Computed values

Task: estimate the PET-OMat-S (machine-learned potential) result for CuZn7Au3 (Cm).
Answer: heat of formation -0.17 eV/atom

Q: What does HSE06 give for the (100) surface of Ca4GeS5 (I4) (17.7 Å film)?
A: The ionization energy is 4.73 eV.